{"compound": "Rb2YScTe4", "space_group": "P2/m", "method": "r2SCAN+rVV10 with HSE06 band edges", "p-type pinning energy E_pin(p) − E_VBM [eV]": -0.64, "n-type pinning energy below the conduction band minimum [eV]": -0.80}
{"compound": "IrSbTe", "space_group": "P213, No. 198", "method": "r2SCAN with HSE06 band edges", "p-type pinning energy E_pin(p) − E_VBM [eV]": 0.24, "n-type pinning energy below the conduction band minimum [eV]": -0.18}